Computed values

1. In3AgNd (#107): PET-OMat-S (machine-learned potential) bulk modulus B_0 60 GPa